{"formula": "(11-20) SrMgAu2Zn2 surface", "sg": "P-3m1, No. 164", "case": "9.0 Å thick film", "xc": "PBEsol", "E_vac − EF [eV]": 3.75}
{"formula": "(110) Ti3Rh2Pd surface", "sg": "P4/mmm, No. 123", "case": "4.1 Å thick film", "xc": "r²SCAN+SOC", "E_vac − EF [eV]": 4.13}
{"formula": "(100) Sr2CoPtO6 surface", "sg": "I4/m, No. 87", "case": "7.9 Å thick film", "xc": "r2SCAN", "remark": "doubtful", "E_vac − EF [eV]": 5.47}
{"formula": "Pt2PdNi3", "sg": "P3m1", "case": "(11-20) surface, 6.7 Å film", "xc": "WC", "E_vac − EF [eV]": 4.70}